Computed values

Crystal; System; Method; Remark; Segregation energy ΔE_seg from a bulk Rh substitutional site (negative if bound) [eV]
In segregated at the Σ3 (112)[11̄0] symmetric tilt grain boundary in fcc Rh; substituting for Rh 1.4 Å from the boundary plane, one solute atom per 0.71 nm²; r2SCAN; this method missed its lab check; -0.04